Computed values

| Compound | Space group | Functional | Mixing enthalpy with respect to F4̄3m PtGaGe and F4̄3m PtAlGe [meV atom⁻¹] |
|---|---|---|---|
| platinum aluminum gallium germanide Pt₂AlGaGe₂ | P4̄m2, #115 | r²SCAN+SOC | -0.699 |